AsBF$_{10}$Sr [Pnma]
functional: DFT-r2SCAN
nearest neighbours (B–F): 1.39 Å
nearest neighbours (As–F): 1.71 Å
nearest neighbours (Sr–F): 2.45 Å

Ag$_6$Ba$_5$ [Cmmm]
functional: DFT-r2SCAN
nearest neighbours (Ag–Ag): 2.78 Å
nearest neighbours (Ba–Ag): 3.39 Å

BiNSr$_3$ [P6$_3$/mmc]
functional: r2SCAN+rVV10
nearest neighbours (Sr–N): 2.51 Å
nearest neighbours (Sr–Bi): 3.64 Å

C$_3$CdN$_3$RbS$_3$ [P2$_1$/c]
functional: DFT-r2SCAN
nearest neighbours (C–N): 1.17 Å
nearest neighbours (C–S): 1.63 Å
nearest neighbours (Cd–N): 2.29 Å
nearest neighbours (Rb–N): 2.98 Å